## rhodium aluminide (Pm3̄m), Ca impurity, rich limits from the elemental reference phases or the onset of spontaneous vacancy formation, neglecting secondary compound phases
PBEsol on r2SCAN geometries results
remark: the same calculation in r2SCAN missed its lab check; may not be converged with the cell's size; this route is in doubt
activation energy for Rh-vacancy-mediated diffusion at equilibrium under Rh-rich conditions, referenced to the most stable site: 9.45 eV
equilibrium activation energy for diffusion by the Rh vacancy mechanism, relative to its most stable site (Al-rich limit): 3.64 eV